Compound	Space group	System	Method	Result
tetragonal Ta$_5$Ga$_2$Ge	#140	-	r²SCAN	density 14.00 g/cm³; energy above competing phases 43 meV/atom; cohesive energy 6.51 eV/atom; states at Fermi level 0.56 per eV per atom
orthorhombic YCu$_6$In$_6$(101) surface	#71	slab: large	RPBE	adsorption energy of COOH by RPBE -1.29 eV; adsorption energy of HCOO by RPBE -2.19 eV; adsorption energy of COOH less that of HCOO by RPBE 0.895 eV
tetragonal Ti$_7$PtAl$_{24}$	#123	-	r²SCAN	formation energy -0.43 eV per atom
La2FeC	Immm	-	r²SCAN	magnetic moment 0.00 μB per atom
monoclinic Ti$_3$SnO$_8$	#3	-	HSE	volume 10.5 Å³ per atom
hexagonal Y$_3$Mg$_2$Pd$_3$	#193	-	r²SCAN	shear modulus 24 GPa; Young's modulus 64 GPa
andalusite-type Al$_2$GeO$_5$	-	copper at an interstitial site (Cu$_{i}$)	r²SCAN	binding energy of one added Cu atom -3.39 eV; volume that one added Cu atom takes up -1.9 Å³; change of the cell's net moment with one Cu atom added 1 μB
triclinic Li$_3$Ti$_2$V$_3$O$_{10}$	#2	-	HSE	computed least direct gap 2.76 eV; energy above competing phases 49 meV/atom
monoclinic Sr$_4$TmO(BO$_3$)$_3$	#8	-	r²SCAN+rVV10	density 4.80 g/cm³; energy above competing phases 36 meV/atom
Ni5Ir3	Cmmm	-	r²SCAN	computed band gap 0.00 eV
Nb3Ge2	P63/mcm	-	r²SCAN	volume 16.8 Å³ per atom
monoclinic Bi$_{24}$TcSb$_7$Se$_{48}$	#8	-	r²SCAN+rVV10	density 6.95 g/cm³; energy above competing phases 53 meV/atom; cohesive energy 3.07 eV/atom; states at Fermi level 0.00 per eV per atom
Sc2ZrN	Immm	-	r²SCAN+rVV10	volume 18.2 Å³ per atom
V3C2	Cmcm	interstitial P	r²SCAN	change of the cell's net moment with one P atom added 0.00 μB
rhombohedral lead(II) arsenate (Pb$_3$(AsO$_4$)$_2$)	#166	-	r²SCAN	magnetic moment 0.00 μB per atom
cubic Sr$_3$InO(211) surface	#221	-	r²SCAN	work function 2.53 eV
hexagonal Ta$_{24}$Al$_6$C$_{18}$Cl	#189	no spin	r²SCAN	volume 12.8 Å³ per atom
rhombohedral LuPt$_2$Cu$_3$(20$\bar{2}$5) surface	#160	-	r²SCAN+rVV10	surface energy 2.04 J/m²
orthorhombic PrVO$_3$	-	-	HSE	formation energy -3.19 eV per atom
Y3In	P63/mmc	neutral Y vacancy, Y-rich	GGA-PBEsol	formation energy 0.97 eV
Sc3Hf2N4	C2/m	-	r²SCAN	elongation of the equilibrium shape 1.12; flatness of the equilibrium shape 1.01; share of the equilibrium shape on its main form of face 66 %; mean surface energy of the equilibrium shape 1.54 J/m²; formation energy of a 5 nm particle -1.687 eV per atom; sphericity of the equilibrium shape 0.81
tetragonal ordered In$_{0.5}$Al$_{0.5}$Sb	#115	-	HSE	formation energy -0.25 eV per atom
monoclinic calcium peroxide (CaO$_2$)	#15	-	r²SCAN0	volume 12.3 Å³ per atom
monoclinic strontium azide (Sr(N$_3$)$_2$)	#11	-	r²SCAN+rVV10	magnetic moment 0.00 μB per atom